{"formula": "Hf2BSe MAX phase", "case": "wavelength: 633, thickness: 10", "xc": "r2SCAN, for the best-conducting or the mean polarisation", "energy of the lowest plasmon for the best-conducting or the mean polarisation [eV]": 20.48}
{"formula": "CaPt3B2", "sg": "P6/mmm", "xc": "r2SCAN, for the best-conducting or the mean polarisation", "energy of the lowest plasmon for the best-conducting or the mean polarisation [eV]": 3.64}